Simulation summary

crystal	symmetry	method	remark	highest-frequency Γ mode without LO–TO splitting [cm^-1]
HfIr2Sc2	No. 164	GGA-PBEsol	without LO-TO splitting	257
BaCuSrZn	No. 160	SevenNet-l3i5 (machine-learned potential)	without LO-TO splitting	182